Simulation summary

r²SCAN run on Hg2SiS4 (space group I-4), neutral Si vacancy (VSi), 35-atom cell, from the pure elements (remark: doubtful: it includes the strain energy of another functional's geometry) finished: E_form = 4.45 eV
HSE06 run on Li4Sr3Ge2N6 (space group C2/m), neutral N vacancy (VN) (4-fold site), 45-atom cell, from the pure elements (remark: doubtful: it includes the strain energy of another functional's geometry) finished: E_form = 3.00 eV
r²SCAN run on Zr4GaSnN2 (zirconium gallium tin nitride) (space group P-6m2), neutral Sn vacancy (VSn), 32-atom cell, from the pure elements (remark: doubtful) finished: E_form = 2.03 eV
PBEsol run on La4Ni3Sb8 (lanthanum nickel antimonide) (space group Fmm2), neutral Sb vacancy (VSb) (site 2 of 3), 30-atom cell, from the pure elements finished: E_form = 1.34 eV
rev-vdW-DF2 run on Pd5CdP (space group P4/mmm), neutral N interstitial, 28-atom cell, from the pure elements (remark: doubtful: it includes the strain energy of another functional's geometry) finished: E_form = 2.22 eV
PBEsol run on TiMnO4 (titanium manganese oxide) (space group P21/c), neutral Ti vacancy (VTi), 36-atom cell, from the pure elements finished: E_form = 11.97 eV
PET-OMat-S (machine-learned potential) run on CdZn5S5Te (space group P3m1), neutral S vacancy (VS) (site 5 of 5), 36-atom cell, from the pure elements finished: E_form = 3.55 eV
LDA run on VSiC2 (space group P3m1), neutral C vacancy (Vac_C) (site 1 of 6), 48-atom cell, from the pure elements (remark: doubtful: it includes the strain energy of another functional's geometry) finished: E_form = 1.33 eV
HSE06 run on KAlC2O6 (space group R-3), neutral O interstitial (O_i), 40-atom cell, from the pure elements (remark: doubtful: it includes the strain energy of another functional's geometry) finished: E_form = 2.42 eV
rev-vdW-DF2 run on Al2SSe2 (space group I41md), neutral Al vacancy, 30-atom cell, from the pure elements (remark: doubtful: it includes the strain energy of another functional's geometry) finished: E_form = 3.60 eV
SevenNet-0 (machine-learned potential) run on ordered PbS0.5Se0.25Te0.25 (space group Pm), neutral S-on-Se antisite (SSe), 32-atom cell, from the pure elements (remark: doubtful: it includes the strain energy of another functional's geometry) finished: E_form = 0.09 eV
PET-MAD-S 1.6 (machine-learned potential) run on PdBiSe (palladium bismuth selenide) (space group P3m1), neutral Se vacancy (VSe), 27-atom cell, from the pure elements finished: E_form = 1.66 eV
r²SCAN run on Zr4NiSi4 (space group C2/m), neutral Si vacancy (9-fold site), 27-atom cell, from the pure elements finished: E_form = 3.10 eV
PET-OMAD-S (machine-learned potential) run on Nb4MoS10 (niobium molybdenum sulfide) (space group R3m), neutral S vacancy (VS) (site 1 of 10), 45-atom cell, from the pure elements (remark: doubtful: it includes the strain energy of another functional's geometry) finished: E_form = 2.79 eV
PBEsol run on Hf3SiO8 (space group P-43m), neutral O vacancy (4-fold site), 48-atom cell, from the pure elements finished: E_form = 5.99 eV
r²SCAN run on intermetallic TaRu3Co2Al4 (space group Amm2), neutral Co vacancy (VCo) (next to 8 Al, 4 Co and 2 Ru), 40-atom cell, from the pure elements (remark: doubtful) finished: E_form = 1.17 eV
TM run on Sn5Ge3Si4 (space group P1), neutral Ge vacancy (VGe) (next to 2 Si and 2 Sn), 24-atom cell, from the pure elements (remark: doubtful: it includes the strain energy of another functional's geometry) finished: E_form = 1.10 eV
r²SCAN run on Ba2Fe2OSe2F2 (space group I4/mmm), neutral F vacancy (VF), 36-atom cell, from the pure elements finished: E_form = 5.36 eV
PBEsol run on ordered InTe0.375Se0.25S0.375 (space group Cm), neutral In-on-Te antisite (InTe) (site 1 of 3), 48-atom cell, from the pure elements finished: E_form = 0.44 eV
r²SCAN run on RbKAuSb (rubidium potassium gold antimonide) (space group Ama2), neutral H at an interstitial site (H_i), 32-atom cell, from the pure elements finished: E_form = 1.22 eV
MACE-MPA-0 (machine-learned potential) run on ordered PbS0.2Te0.8 (space group C2/m), neutral Pb vacancy (VPb) (site 2 of 3), 30-atom cell, from the pure elements finished: E_form = 1.37 eV
SG4 run on Mg3Y3PdAuCu (space group P3), neutral Au interstitial (Au_i), 27-atom cell, from the pure elements (remark: doubtful: it includes the strain energy of another functional's geometry) finished: E_form = -0.06 eV
rev-vdW-DF2 run on intermetallic CaMg4Sn3 (space group P4/mmm), neutral Mg vacancy (VMg), 32-atom cell, from the pure elements (remark: doubtful: it includes the strain energy of another functional's geometry) finished: E_form = 0.47 eV
optB88-vdW run on PdPt3S4 (palladium platinum sulfide) (space group P42/m), neutral S vacancy (VS), 32-atom cell, from the pure elements finished: E_form = 3.81 eV
HSE06 run on intermetallic Zn2In3 (space group P63/mmc), neutral Zn vacancy (VZn), 30-atom cell, Zn-rich (remark: doubtful: it includes the strain energy of another functional's geometry) finished: E_form = 0.27 eV
BEEF-vdW run on intermetallic Pt3Cu2Al10 (space group C2/m), neutral Al-on-Pt antisite (AlPt) (site 1 of 2), 45-atom cell, from the pure elements (remark: doubtful: it includes the strain energy of another functional's geometry) finished: E_form = 2.76 eV
r2SCAN+rVV10 run on TlCr5S8 (space group C2/m), neutral Cr vacancy (site 1 of 3), 28-atom cell, from the pure elements (remark: not the ground state; doubtful: it includes the strain energy of another functional's geometry) finished: E_form = 4.59 eV
r2SCAN+SOC run on Y6As2PS3 (space group P-1), neutral Y vacancy (VY) (next to 3 As and 3 S), 36-atom cell, from the pure elements (remark: doubtful: it includes the strain energy of another functional's geometry) finished: E_form = 2.73 eV
PET-OMat-S (machine-learned potential) run on orthorhombic KCNS, neutral K vacancy (VK), 32-atom cell, from the pure elements finished: E_form = 2.99 eV
PBEsol run on ordered Hf2.5Ti0.5CN2 (space group P-3m1), neutral Hf vacancy (VHf) (site 1 of 3), 36-atom cell, from the pure elements finished: E_form = 5.67 eV
PBEsol run on YNi4Zn8 (space group C2/m), neutral C interstitial, 26-atom cell, from the pure elements finished: E_form = 2.17 eV
PBEsol run on WMoCuAl9 (space group P312), neutral Mo-on-Al antisite (site 2 of 4), 36-atom cell, from the pure elements finished: E_form = -0.19 eV